Formula  Symmetry  System  Functional  Remark  Midgap formation energy [eV]
Ti3O3N2  Cm  oxygen-on-nitrogen antisite defect, Wyckoff position 2a at (0.82, 0, 0.06), chemical potentials set by the host's decomposition phases  r²SCAN with HSE06 band edges  further charges may be stable  -1.06
ScWN3  R3c  interstitial nitrogen, reservoirs: phases into which the host would decompose  r²SCAN with HSE06 band edges  -  0.54